RuRhAl2 [P4/mmm], (110) surface, 4.2 Å film / BLYP / vacuum work function: 4.39 eV
tetragonal ZnF2 / HSE06@PBE / theoretical band gap: 6.06 eV; vs observed: band gap = 7.0 eV
HfSnSi2O8 [I-4m2, no. 119], Ge at the Sn position (Ge_Sn), 1 in 4 / HSE06@PBE / theoretical widest gap in the density of states around EF: 3.824 eV / theoretical energy gap between occupied and unoccupied states: 3.824 eV
Sn2GeSTe2 [P3m1, no. 156], neutral Te antisite on the Sn site (Te_Sn) (3-fold site), 24-atom cell, from the pure elements / revPBE (remark: doubtful: it includes the strain energy of another functional's geometry) / E_f: 1.83 eV
InAlSeTe [P3m1, no. 156], nanosheet, 1 layer / optB88-vdW (remark: doubtful) / E_vac − E_CBM: 4.37 eV
Bi4AsTe4I [C2/m, no. 12], (010) surface, 8.7 Å film / PBE / surface energy γ: 0.27 J/m2
SnSi4C5 [Cm, no. 8], neutral Si vacancy (V_Si) (site 4 of 4), 30-atom cell / PBEsol / theoretical widest gap in the density of states around EF: 0.599 eV / theoretical energy gap between occupied and unoccupied states: 0.000 eV
chalcopyrite BeSiAs2, (110) surface, 11.3 Å film / r2SCAN / mean nearest-neighbor separation: 2.263 Å / distance between the top and bottom atomic planes of the slab: 9.961 Å / min. internuclear distance: 2.202 Å